{"formula": "Mg4NbSbAs6", "sg": "Cm", "xc": "r²SCAN", "remark": "doubtful: the cell and its end members may not have kept one structure", "ΔE_mix vs. Cmc21 Mg2SbAs3 and Cmc21 Mg2NbAs3 [meV per atom]": 23.93}